[HSE06 on r2SCAN geometries] low-density a-InGaZnO4 (ρ = 4.75 g/cm³), Zn atom (neighbours O at 1.97, 2.03, 2.06 and 2.16 Å; H at 1.71 Å; nearest metal In at 2.99 Å; 1.71 Å from the defect) at interstitial H (charge -1; as H on metal; nearest metals Zn at 1.7 Å, In at 1.8 Å, Zn at 2.9 Å, In at 3.2 Å and Ga at 3.3 Å) (remark: such values missed their lab check; a learned potential made the glass; usually not the lowest form at this charge; the sign means little, as η is near 1): quadrupole coupling C_Q of ⁶⁷Zn = -14.9 MHz, field-gradient asymmetry η = 0.94